Simulation summary

Within r²SCAN on HSE06 geometries, Fe on Si's site in alpha-quartz SiO2 (P3221) (charge +1, spin 3/2, about C2 symmetry, nucleus: O with 1 Fe at 1.69 Å and 1 Si at 1.69 Å, 1.69 Å from the atom with the most spin, mean of 2 alike) is found to have an eQV_zz/h at the ¹⁷O nucleus of -7.15 MHz and a Voronoi spin population of the atom of 0.114 electrons. Oxygen-site carbon in ferroelectric orthorhombic HfO₂ (charge +3, spin 1/2, on the O site with 4 Hf at a mean 2.18 Å, about C1 symmetry, nucleus: O with 1 C at 1.39 Å and 3 Hf at 2.15 to 2.44 Å, 1.39 Å from the atom with the most spin) was studied in r²SCAN on HSE06 geometries (remark: the electron may be partly the host's own), where its eQV_zz/h at the ¹⁷O nucleus equals -6.76 MHz and its Voronoi spin population of the atom equals 0.089 electrons. Within r²SCAN on HSE06 geometries, a vacancy of Al in alpha-Al2O3 (R-3c) (charge 0, spin 3/2, about C3 symmetry, nucleus: O with 3 Al at 1.76 to 1.86 Å, 2.81 Å from the atom with the most spin, mean of 3 alike) (remark: the ground state is unsure) is found to have an eQV_zz/h at the ¹⁷O nucleus of 1.79 MHz and a Voronoi spin population of the atom of 0.070 electrons.